Computed values

With GGA-PBEsol, we obtain for orthorhombic LaTaN2O in No. 26 a polycrystalline shear modulus in the Voigt-Reuss-Hill approximation of 100.5 GPa, a polycrystalline Young's modulus (Hill) of 255.4 GPa, a ν_H of 0.270, a polycrystalline longitudinal sound velocity of 5.881 km/s and a polycrystalline transverse sound velocity of 3.299 km/s.
With GGA-PBEsol, we obtain for OsRu3Se8 in R-3 an incompressibility of 165 GPa.